| compound | symmetry | theory | computed minimum direct band gap [eV] | bandgap calculated with spin–orbit coupling (SOC) [eV] | computed E_g^dir (with SOC) [eV] |
|---|---|---|---|---|---|
| cubic HfGeF6 | Fm-3m | hybrid DFT (HSE06) | 6.22 | 6.18 | 6.18 |